Calculated properties

At the DFT-r2SCAN level, Alᵢ⁰ in rhombohedral Pt₂NiAl₃ (space group No. 160) (24-atom supercell) shows a mean density of states in a window of roughly ±0.4 eV centred on EF of 0.390 states/eV per atom.
According to OFR2, W_{Nb} in monoclinic HfNb₂C₂ (space group No. 12) (1-in-14 replacement) has a mean density of states in a window of roughly ±0.4 eV centred on EF of 0.317 states/eV per atom.
At the DFT-PBEsol level, V_{Zr}⁰ (site 2 of 5) in tetragonal Zr₁₂AgAl₃ (space group No. 123) (32-atom supercell) shows a mean density of states in a window of roughly ±0.4 eV centred on EF of 0.934 states/eV per atom.
According to rMS-RPBEl, hexagonal Mg₄IrNiIn₂ (space group No. 187) has a mean density of states in a window of roughly ±0.4 eV centred on EF of 0.473 states/eV per atom.
At the DFT-HSE06 level, Y5Co2Pt (space group Fmmm) shows a mean density of states in a window of roughly ±0.4 eV centred on EF of 0.652 states/eV per atom.
According to DFT-r2SCAN, orthorhombic TaMo₃ (space group No. 71) has a mean density of states in a window of roughly ±0.4 eV centred on EF of 0.480 states/eV per atom, a polycrystalline shear modulus in the Voigt-Reuss-Hill approximation of 110.5 GPa, an E_VRH of 289.8 GPa, a νH of 0.312, a polycrystalline longitudinal sound velocity of 5.785 km s⁻¹ and a shear sound speed (polycrystalline) of 3.025 km s⁻¹.
According to optPBE-vdW, monoclinic ZrTiSe₄ (space group No. 10) has a mean density of states in a window of roughly ±0.4 eV centred on EF of 0.295 states/eV per atom.
At the LAK level, Pd substituting for Nb in NbRh3 (space group Pm-3m) (25% Pd) shows a mean density of states in a window of roughly ±0.4 eV centred on EF of 0.993 states/eV per atom.
At the DFT-HSE06 level, N_{C} (site 1 of 2) in monoclinic GeSi₁₁C₂ (space group No. 8) (1-in-6 replacement) shows a mean density of states in a window of roughly ±0.4 eV centred on EF of 0.053 states/eV per atom.
At the SOGGA level, orthorhombic ZrNiSi₂ (space group No. 63) shows a mean density of states in a window of roughly ±0.4 eV centred on EF of 0.249 states/eV per atom.
At the DFT-r2SCAN level, tetragonal Sc₅InAl₂ (space group No. 140) shows a mean density of states in a window of roughly ±0.4 eV centred on EF of 0.924 states/eV per atom.
At the AM05 level, V_{Cu}⁰ in hexagonal ScCu₂Al₃ (space group No. 191) (36-atom supercell) shows a mean density of states in a window of roughly ±0.4 eV centred on EF of 0.317 states/eV per atom.
At the r2SCAN+D3(BJ) level, O_{S} (6-fold site) in hexagonal V₃S₄ (space group No. 176) (1-in-16 replacement) shows a mean density of states in a window of roughly ±0.4 eV centred on EF of 0.520 states/eV per atom.
According to DFT-PBEsol, V_{Zn}⁰ (12-fold site) in monoclinic Mg₇YZn₅ (space group No. 8) (26-atom supercell) has a mean density of states in a window of roughly ±0.4 eV centred on EF of 0.416 states/eV per atom.
According to DFT-PBEsol, Si_{In} (site 4 of 5) in trigonal In₅GaTe₄Se₂ (space group No. 156) (1-in-15 replacement) has a mean density of states in a window of roughly ±0.4 eV centred on EF of 0.422 states/eV per atom.
At the rMS-RPBEl level, Rh substituting for Co in delafossite PdCoO2 (space group R-3m) (1 in 7) shows a mean density of states in a window of roughly ±0.4 eV centred on EF of 0.180 states/eV per atom.
According to vdW-DF3-opt1, W3AgRh8 (space group P1) (close pair) has a mean density of states in a window of roughly ±0.4 eV centred on EF of 0.723 states/eV per atom.
At the optB88-vdW level, rhombohedral LaYBiTe (space group No. 160) shows a mean density of states in a window of roughly ±0.4 eV centred on EF of 0.522 states/eV per atom.
According to optB88-vdW, Ti_{Nb}⁰ (site 2 of 3) in trigonal Zr₂TiNb₃N₆ (space group No. 156) (48-atom supercell) has a mean density of states in a window of roughly ±0.4 eV centred on EF of 0.381 states/eV per atom.
At the HISS level, Co substituting for Zn (site 2 of 3) in Sr2AuZn4Sn3 (space group C222) (1 in 12) shows a mean density of states in a window of roughly ±0.4 eV centred on EF of 0.266 states/eV per atom, a spin polarisation in the vicinity of the Fermi level of -0.45 %, a cell spin magnetic moment of 1.971 Bohr magnetons and a maximum local spin moment of 1.982 Bohr magnetons.
According to DFT (LDA), Cuᵢ⁰ in monoclinic Ga₆N₅Sb (space group No. 6) (24-atom supercell) has a mean density of states in a window of roughly ±0.4 eV centred on EF of 0.101 states/eV per atom.
At the DFT-HSE06 level, tetragonal Co₂ZrSi₂ (space group No. 139) shows a mean density of states in a window of roughly ±0.4 eV centred on EF of 0.301 states/eV per atom.
According to r2SCAN+D3(BJ), trigonal Ta₄Al₂CN (space group No. 164) has a mean density of states in a window of roughly ±0.4 eV centred on EF of 0.279 states/eV per atom.
According to mBEEF, cubic HfRuCo₄ (space group No. 216) has a mean density of states in a window of roughly ±0.4 eV centred on EF of 0.919 states/eV per atom, a spin polarisation in the vicinity of the Fermi level of -51.20 % and a maximum local spin moment of 1.704 Bohr magnetons.